DFT results

3C-silicon carbide (space group #216), Mo at the Si position, 3C polytype, charge +1, spin 1/2, about D2d symmetry, nucleus: Si with 4 C at 1.87 to 1.90 Å, 3.13 Å from the atom with the most spin, mean of 8 alike by DD-PBE0 on HSE06 geometries (remark: the isotropic part lacks core polarization) → Si-29 contact hyperfine constant -38.5 MHz, ²⁹Si anisotropic hyperfine parameter b (with A∥ = a + 2b) -2.79 MHz
ZrSiO4 (space group I41/amd), P on Si's site next to Y on Zr's site, charge 0 by r2SCAN → atoms-in-molecules (AIM) charge of one zirconium atom 4.5 Å from the defect's center 2.75 e, mean QTAIM charge q(O) of 2 atoms 4.6 Å from the centre of the defect -1.48 e
bare Ge(100), with buckled dimers (p(2×2)), Si atom (bonded to 3 Cl and Si, and to Ge of the surface) of intact adsorbed Si2Cl6, coverage 0.78 per nm² by HSE06 ΔSCF on r²SCAN+rVV10 geometries (remark: not checked against measurements; at best metastable, as a reacted form is lower) → Si 2p3/2 core-level shift (CLS) from the line of Si with bonds to 3 Cl and to Si in gas-phase Si2Cl6 -2.77 eV
elementary step *CH3CH2CH2N(CH3)CH3 → *CH3CHCH2N(CH3)CH3 + *H on the Ni/Si-terminated (010) facet of NiSi in the cell setting with b < a < c by r²SCAN+rVV10//rev-vdW-DF2 (remark: not checked against measurements) → energy of reaction with all species adsorbed separately -0.89 eV
bare AlN(10-10), etch step CF3I(g) → CF2 (on 1 Al) + F (on 1 Al) + I (on 1 Al), where the CF2 is held only through its F, with no bond from its C to the surface (CF3I breaking its C-I bond), 0.93 nm² cell by r²SCAN+rVV10 (remark: a far lower form of the product probably exists) → change in zero-point energy from the separated reactants to the product -0.11 eV
amorphous In-Ga-Zn oxide (In:Ga:Zn = 1:4:1), O atom (neighbours Ga at 1.80 Å (which has 4 O), Ga at 1.92 Å (6 O), Ga at 1.93 Å (5 O)), defect-free, quenched sample 2, 1 eV broadening, energy scale calibrated to ZnO's measured peak by r²SCAN with a full core hole (remark: such values missed their lab check; a learned potential made the glass) → leading-edge position of the O K-edge XAS at σ_abs = 0.25 Mb 532.77 eV, O K-edge XAS centroid (528–548 eV) 539.39 eV, O K-edge XAS peak position (1st of 3 peaks) 535.0 eV, E_peak (O K-edge XAS, 2nd of 3 peaks) 538.6 eV, hν at O K-edge XAS peak 3 of 3 540.4 eV
H-covered Si(001)-2×1, strained by +3.0% in its plane, neutral N atom on Si's site, 2.51 nm² cell by RPBE//r²SCAN+rVV10 (remark: r2SCAN+rVV10 missed its lab check) → surface segregation energy from atomic layer 9 to atomic layer 1 (top layer = 1), with the site's H displaced to the gas as ½ H2, negative if favourable -1.39 eV
(0001)-oriented wurtzite-phase ZnO, surface-hydroxylated to 5.6 bridging OH groups/nm², O atom (in C4H13N2OSn; bonded to H and Sn, and to Zn of the surface; donating an H bond to O) of the adsorbed product of the step O-Sn(NMe2)3* + H2O → O-Sn(NMe2)2(OH)* + HNMe2 (earlier: Sn(NMe2)4 binds at O-H and loses NMe2 as HNMe2), coverage 0.92 per nm² by HSE06 ΔSCF on r²SCAN+rVV10 geometries (remark: its lab check passed, but had no case like this; the slab has an unscreened polarization field; the slab's own field lowers the top's lines by roughly 0.2 eV against the substrate's; the product may have lower forms) → EB(O 1s) (adsorbate-free surface E_vac = 0, calibrated to one experimental line) 534.12 eV, ΔBE(O 1s) vs. the substrate peak 1.01 eV
fluorinated monoclinic ZrO2(-111), with 18.0 F per nm², reaction Zr(acac)* + 3 F* → Zr vacancy + ZrF3(acac)(g) at a top Zr atom (originally bonded to 6 F; already out on the surface, 6.4 Å from its lattice site), in a rebuilt form of the surface, 1.33 nm² cell by r²SCAN+rVV10 (remark: not checked against measurements; includes a rearrangement of the surface; the surface has many rebuilt forms, and lower ones may exist; the surface is metastable, as it has a lower form) → E_des of the etch product 3.19 eV
alpha-Al2O3 (space group R-3c), Ge on Al's site next to N on O's site, charge -1, spin 1/2, about C1 symmetry, nucleus: O with 3 Al at 1.82 to 1.95 Å and 1 Ge at 2.21 Å, 2.21 Å from the atom with the most spin by PBEsol on HSE06 geometries (remark: this charge is never the stable one) → ¹⁷O isotropic hyperfine coupling constant -50.9 MHz, uniaxial hyperfine constant b of the oxygen-17 nucleus (A∥ = a + 2b) -8.48 MHz, CQ(¹⁷O) 2.19 MHz, N↑ − N↓ in the atom's Voronoi cell 0.058 electrons
α-cristobalite SiO2(101) with 4.9 single silanols per nm², loss peak (mostly the O-H stretch of weakly hydrogen-bonded OH bonded to Si; the higher in wavenumber of 2 such) in the infrared difference spectrum (after less before, reacting groups only, field normal to the surface, 20 cm-1 line width) of the step Al-O-H* + HfCl4 → Al-O-HfCl3* + HCl (earlier: AlMe3 monomer binds at O-H and loses Me as CH4, then H2O replaces the grafted group's Me with OH, releasing CH4 (twice)), 1.6 nm² cell by r²SCAN+rVV10 (remark: such values missed their lab check in r2SCAN+rVV10; the product may have lower forms) → vibrational frequency in the harmonic approximation 3778 cm^-1
one adsorbed O atom on an Pt(100) substrate by PBEsol (remark: the same calculation in r2SCAN+rVV10 missed its lab check on barriers) → minimum activation energy for surface diffusion by hopping 0.284 eV
a 6-layer stack of WSe2 in AbA BcB CaC AbA CaC AbA stacking, sites lettered from the bottom, anions in capitals by optB86b-vdW (remark: not checked against measurements) → absolute VBM position (referenced to the vacuum above) -5.076 eV, conduction band edge with respect to the vacuum level above the slab -4.034 eV
clean Al(111) surface, surface Al atom (bonded to 9 Al, and to Si of the adsorbate; 0.1 Å above the adsorbate-free surface's top heavy atom) beside intact adsorbed Si2Cl6, coverage 0.91 per nm² by r²SCAN on r²SCAN+rVV10 geometries (remark: partly dissociated, with a bond stretched by over 18%; at best metastable, as a reacted form is lower) → Bader atomic charge q(Al) in the electronic ground state 0.48 e, final-state Bader charge of Al, including the core-hole charge -1.08 e
polar orthorhombic (Pca2_1) Hf0.5Zr0.5O2, Si on 3.12% of cation sites, uncompensated O vacancies on 3.12% of O sites, stress-free, one quasi-random Zr16Hf15SiO62 cell, uniform polarization reversal with oxygen crossing the cation planes, through Pbcm by LDA (remark: not checked against measurements) → ferroelectric switching barrier 138.7 meV per formula unit, E_reversed − E_initial (dopants fixed in place) 29.4 meV per formula unit, ½ΔP on switching, c-axis component 68.3 μC/cm2
amorphous Ga-Zn mixed oxide with a molar Ga-to-Zn ratio of 1:5, O atom (bonded to 4 Zn; 3.04 Å from the defect) at an O vacancy (charge +2; the missing O was bonded to 4 Zn; nearest metals Zn at 1.6 Å, Zn at 1.9 Å, Zn at 2.2 Å, Zn at 2.5 Å and Zn at 3.1 Å) by LAK on r²SCAN geometries (remark: such values missed their lab check; a learned potential made the glass; includes a lasting rearrangement of the glass; the sign means little, as η is near 1) → ¹⁷O quadrupole coupling C_Q (eQV_zz/h) 1.58 MHz